DFT results

Within r2SCAN meta-GGA, a Sn–Ta defect pair (Sn_Hf–Ta_Hf) in monoclinic HfO2 (M_tot = 0 μ_B at q = -1, M_tot = 1 μ_B at q = -2, metastable state at q = -1) (remark: from an extrapolated curve; such values missed their lab check) is found to have a relaxation energy (charge -2, from the geometry of charge -1) of 0.71 eV and a Huang Rhys factor (charge -2, from the geometry of charge -1) of 15.

The reaction Si-O + H2S → Si-SH + H-O of one molecule with one Si-O bond in phosphosilicate glass with one P to eight Si (modelled as Si32P4O74) (at one 1.63 Å bond picked for a low transition state, with the attacked Si bonded to 4 O, and the leaving O to 2 Si at an angle of 127° to the bond) was studied in r2SCAN+rVV10 (remark: this method missed its lab check on reaction energies; the glass is a bond-switching model), where its free energy of reaction (each gas at 1 bar, 25 °C) equals 1.11 eV, its free energy of reaction (each gas at 1 bar, 400 °C) equals 1.72 eV and its free energy of reaction (each gas at 1 bar, 900 °C) equals 2.48 eV.